Computed values

| Compound | Space group | Case | Method | Remark | Result |
|---|---|---|---|---|---|
| trigonal Hg$_{3}$Mg$_{3}$Se$_{4}$Te$_{2}$ | P3m1, no. 156 | under 3 GPa | HSE06 | - | calculated E$_{gap}$ 0.45 eV |
| SrCa5Pt3Li3 | Cm | at 0.5 GPa | r2SCAN | doubtful: the average over energy may be far from the value at the Fermi level itself, and can even change the other way | density of states within about 0.4 eV of the Fermi energy 0.517 states/eV per atom |
| monoclinic SbSc$_{3}$Se$_{6}$ | P2$_{1}$/m, no. 11 | - | r2SCAN+D3(BJ) | - | direction-averaged hole mass m$_{h}$ (harmonic mean) 0.621 m₀ |
| tetragonal Ni$_{2}$Au$_{2}$Co | I4mm, no. 107 | lattice fixed to that of CoPd$_{2}$Ni$_{2}$ | HSE12 | - | density of states within about 0.2 eV of the Fermi energy 0.236 states/eV per atom; spin polarisation in the vicinity of the Fermi level -32.32 %; max. atomic spin moment m$_{s}$ 2.236 μ_B |
| orthorhombic Rh$_{4}$CoSrP$_{2}$ | Immm, no. 71 | - | PET-OMat-S (machine-learned potential) | - | average volume per atom 15.4 A^3/atom |
| Pt4SiGe | Pmn21 | - | PET-OMat-S (machine-learned potential) | without LO-TO splitting | ω$_{max}$(Γ) 391 1/cm |
| monoclinic KrF$_{3}$ | P2$_{1}$/c, no. 14 | - | r2SCAN+D3(BJ) | doubtful | direction-averaged hole mass m$_{h}$ (harmonic mean) 6.356 m₀ |
| trigonal BiIrLaO$_{6}$ | P-31c, no. 163 | - | SevenNet-l3i5 (machine-learned potential) | - | B$_{0}$ 95 GPa |